r2SCAN on HSE06 geometries predicts that B on N's site in BN [F-43m] (charge +1, spin 1/2, about Cs symmetry, nucleus: B with 4 N at 1.55 to 1.59 Å, 3.85 Å from the atom with the most spin) (remark: the ground state is unsure; in a test radical the isotropic part was over 25% off the all-electron value) has an a_iso(¹¹B) of 8.76 MHz and a ¹¹B anisotropic hyperfine constant b (A∥ = a + 2b) of 2.15 MHz.

ωB97M-V/C-PCM//B3LYP-D4 gives hydrolysis of the Ti–O bond in the TiO2 cluster model Ti(OH)3-OTi(OH)3 by H2O in aqueous solution (hydrolytic cleavage in neat water with 2 additional explicit waters) (remark: this method missed its lab check; includes the metal's uptake of water; the metal may hold too few waters; forms with a further bridge, which can be much lower, were left out) a ΔG_RC relative to isolated reactants (T = 25 °C) of -6.8 kJ mol⁻¹, a ΔG‡ (Ti–O cleavage, 25 °C, vs. separated reactants) of 32.2 kJ mol⁻¹ and a ΔG of the product complex vs. separated reactants (25 °C) of 26.5 kJ mol⁻¹.

rev-vdW-DF2 predicts that CHCCHCHCO* dissociation into CHCHCCH* and CO* on Pt(111) (remark: this method missed its lab check) has an activation energy from the adsorbed reactant of 0.70 eV.

r2SCAN+rVV10 gives the etch step (*N)(*O)2Si(NH2) + HF(g) + NH3(g) → (*N)(*O)2SiF + NH3(g) + NH3(g) (HF replacing NH2, with NH3 as the proton's relay) on amorphous Si2N2O with 1.7 NH2, 3.4 OH and 3.4 NH per nm² (at the Si that starts bonded to O at 1.63, O at 1.64, N at 1.71 and N at 1.72 Å, whose 1.71 Å bond breaks, 1.18 nm² cell) (remark: its edge-sharing tetrahedra may be unusually reactive; one patch of a glass that a learned potential made; one site of one small amorphous model; the surface is metastable, as it has a lower form) a calculated post-step slab gap (thin slab, incl. surface states, free of gaseous products) of 4.48 eV.

PBEsol on r2SCAN geometries predicts that an extra Co atom in amorphous GeSe (charge +1, mean over cells) (remark: not checked against measurements; a learned potential made the glass; charge or spin leaves the guest in some cells; an electronic state is unsure) has an activation barrier for moving 10 Å from the ground-state site of 1.73 eV.

RPBE ΔSCF on r2SCAN+rVV10 geometries gives a Si atom (in SiH3; bonded to 3 H, and to Au of the surface) of the adsorbed product of the step SiH4 → SiH3* + H* on bare Au(111) (coverage 0.86 per nm²) (remark: not checked against measurements; the real surface's full reconstruction is left out; the product may have lower forms) a Si 2p3/2 BE shift from Si with 4 bonded H neighbors in SiH4 vapor (WF of the adsorbate-free surface added) of -2.82 eV.

DFT-r2SCAN gives Ca on Ga's site next to interstitial Ga in beta-Ga2O3 [C2/m] (charge 0, on the Ga site with 6 O at 1.94 to 2.07 Å) a Bader charge of one Ga atom 3.9 Å from the defect center of 1.30 e, a Bader charge of one O atom 3.9 Å from the defect center of -1.32 e, a Bader charge of one Ga atom 4.3 Å from the defect center of 2.00 e and a Bader charge of one O atom 6.3 Å from the defect center of -1.31 e.

DD-PBE0 gives one Cl atom replacing one O atom in amorphous In-Zn oxide (In:Zn atomic ratio 1:5) (averaged over sites) (remark: a learned potential made the glass; not checked against measurements; the sites that gave a value needn't be typical) an O vacancy filling energy relative to ½Cl2 (q = 0 empty, q = +1 filled, E_F at the CBM, negative if exothermic) of -1.98 eV and an O vacancy filling energy relative to ½Cl2 (q = +2 empty, q = +1 filled, E_F at the CBM, negative if exothermic) of -2.39 eV.